Computed values

At the ωB97X-D3(BJ) level, the gas-phase silylation Ta((CH3)3CN)(N(CH3)2)3 + Si2H6 → Ta((CH3)3CN)(N(CH3)2)2(SiH3) + SiH3N(CH3)2 shows an entropy of activation at 298 K and 1 bar (singlet pathway, from separated reactants) of -207.4 J/(mol K) and a ZPE correction to the singlet barrier height measured from the isolated reactants of 13.6 kJ/mol.
According to harmonic transition-state theory on r2SCAN+rVV10//rev-vdW-DF2, the reaction Cu(dmap)* → Cu(CH3N(CH3)CH2C(CH3)O)* + H* on Al-terminated θ-CuAl2(001) (dmap: 1-dimethylamino-2-propoxide) (remark: the same calculation in rev-vdW-DF2 missed its lab check on barriers; the barrier may be too low, as DFT didn't follow the whole path) has a log10 of the rate constant of the forward reaction in s⁻¹ at 200 °C of -4.5, a log10 of the rate constant of the forward reaction in s⁻¹ at 300 °C of -1.3, a log10 of the rate constant of the forward reaction in s⁻¹ at 400 °C of 1.0 and a log10 of the reverse rate constant in s⁻¹ at 300 °C, per site at unit coverages of 3.5.
According to r2SCAN+rVV10, Ti-doped polar orthorhombic Hf0.5Zr0.5O2 (Pca2₁) with Ti on 6.25% of cation sites ((001) film, +2% biaxial strain, Hf15Zr15Ti2O64 SQS cell, homogeneous polarization switching with polar and spacer layers interchanged) (remark: not checked against measurements; the path passes a structure below both polar states) has a ferroelectric switching energy barrier of 8.0 meV per formula unit.
At the PBEsol ΔSCF on HSE06 geometries level, a Ge atom (bonded to 4 O at 1.73 to 1.75 Å; 3.7 Å into the amorphous GeO2 from the interface) in a stack of GeO2 on (111) germanium (remark: atoms' shifts narrowly missed their lab check; one small model of the interface; includes this model's interface dipole) shows a Ge 2p binding energy shift relative to the average inside the Ge layer of 1.95 eV, an initial-state contribution to the Ge 2p core-level shift relative to the mean line inside the Ge of 0.11 eV and a final-state part of the Ge 2p CLS (vs. Ge interior mean) of 1.84 eV.